We ran hybrid DFT (HSE06) on Ra2SiO4 in Pnma and found that its calculated least direct gap is 5.83 eV, its density is 7.53 g/cm³ and its energy above competing phases is -76 meV/atom.
We ran DFT (r2SCAN) on Cs3AgO in P63/mmc and found that its density is 4.27 g/cm³, its energy above competing phases is 28 meV/atom and its cohesive energy is 2.23 eV/atom.
We ran hybrid DFT (HSE06) on Ag3CuF6 in P21/c and found that its net moment is 0.00 μB/atom.
We ran HSE06+D3 on Bi2CoSnO6 in P2_1/c and found that its calculated band gap is 3.71 eV.
We ran G0W0@r2SCAN on CaBe(CO3)2 in C2/c and found that its calculated excess of the least direct gap over the band gap by G0W0, before the exciton is 0.16 eV.
We ran hybrid DFT (HSE06) on Cu3NiO5 in P-1 and found that its volume is 10.5 Å³/atom.
When LaNbO3 in P2_1 is calculated with r2SCAN+rVV10, the net moment is 0.00 μB/atom.
When CuV8O20 in Amm2 is calculated with DFT (r2SCAN), the energy of formation is -2.38 eV/atom.
When ZnSc2O3(TeO3) in P2_1/c (without spin polarization) is calculated with r2SCAN+rVV10, the volume is 12.4 Å³/atom.
When Ba3CaGeN4 in P-62c is calculated with DFT (r2SCAN), the energy of formation is -0.49 eV/atom.
We ran DFT (r2SCAN) on the (001) surface plane of CoPd2Au2 in I4/mmm and found that its surface energy is 0.97 J/m2.
When NaPd2Al in P4/mmm is calculated with DFT (r2SCAN), the net moment is 0.00 μB/atom.
When Fe3Co2Al3 in R3m is calculated with DFT (r2SCAN), the density is 6.58 g/cm³, the energy above competing phases is 112 meV/atom, the cohesive energy is 4.53 eV/atom and the states at Fermi level is 0.31 per eV per atom.
We ran hybrid DFT (HSE06) on Tl3In2O5(OH)5 in Pmn2_1 and found that its calculated least direct gap is 1.80 eV and its calculated band gap with spin-orbit coupling is 1.78 eV.
We ran r2SCAN+rVV10 on Tl4Bi3Sb in P-43m and found that its energy of formation is 0.19 eV/atom.
When NbSbSe4 in P2/m is calculated with r2SCAN+rVV10, the energy above competing phases is 46 meV/atom.
When FeVO4 (P-1) is measured, the density is 3.68 g/cm³. When iron vanadate (FeVO4) in P2_1 is calculated with r2SCAN+U, the density is 4.65 g/cm³.
When Ru2Pd3Sb5 in I4/mmm is calculated with r2SCAN+rVV10, the energy of formation is -0.14 eV/atom.
When TlAgF4 in P2_1/c is calculated with DFT (r2SCAN), the bulk modulus is 61 GPa.
We ran DFT (r2SCAN) on CaReSiO5 in C2/c and found that its bulk modulus is 133 GPa.
When AgCuI2 in I-42d is calculated with r2SCAN+rVV10, the volume is 30.4 Å³/atom.
We ran DFT (r2SCAN) on FeNi3Al2 in P-3m1 and found that its volume is 11.6 Å³/atom.
We ran DFT (r2SCAN) on MoIrAl3 in Cmcm and found that its calculated band gap is 0.00 eV.
When Y2MgO4 in P2_1/c is calculated with DFT (r2SCAN), the volume is 13.1 Å³/atom.
When ScRuMoO6 in Pc is calculated with DFT (r2SCAN), the volume is 11.2 Å³/atom.
When Sc3AlO in Pm-3m is calculated with DFT (r2SCAN), the bulk modulus is 110 GPa.
We ran r2SCAN+U on Fe3AlO6 in Pna21 and found that its density is 4.66 g/cm³ and its energy above competing phases is 30 meV/atom.
When Au5SbS4 in P21 is calculated with r2SCAN+rVV10, the density is 8.76 g/cm³ and the cohesive energy is 3.47 eV/atom.
We ran DFT (r2SCAN) on FeAl3N4 in P3m1 and found that its density is 3.76 g/cm³, its energy above competing phases is 34 meV/atom and its cohesive energy is 5.55 eV/atom.
When the (10-12) surface plane of hexagonal Cr5Si3 in P6_3/mcm is calculated with DFT (r2SCAN), the work function is 4.53 eV.
We ran hybrid DFT (HSE06) on c-sodium tetraselenophosphate and found that its calculated band gap is 2.08 eV.
When BeSi2O5 in Ccc2 is calculated with r2SCAN+rVV10, the net moment is 0.00 μB/atom.